First-principles data

Q: What does r²SCAN on HSE06 geometries give for W on In's site next to a vacancy of In in InGaZnO4 in P2/m (Ga and Zn ordered in rows, charge +2, spin 1, on the In site with 6 O at a mean 2.19 Å and the In site with 6 O at a mean 2.19 Å, about C2 symmetry, nucleus: In with 6 O at 2.13 to 2.21 Å, 2.19 Å from the atom with the most spin)?
A: The ¹¹⁵In nuclear quadrupole coupling constant is 151 MHz and the N↑ − N↓ in the atom's Voronoi cell is -0.010 electrons.

Task: estimate the PBEsol on HSE06 geometries result for Ge on In's site next to N on O's site in bixbyite In2O3 in Ia-3 (charge +3, spin 1/2, on the In site with 6 O at a mean 2.19 Å, about C1 symmetry, nucleus: In with 5 O at 2.09 to 2.17 Å, 3.03 Å from the atom with the most spin).
Answer: ¹¹⁵In nuclear quadrupole coupling constant 311 MHz and N↑ − N↓ in the atom's Voronoi cell 0.006 electrons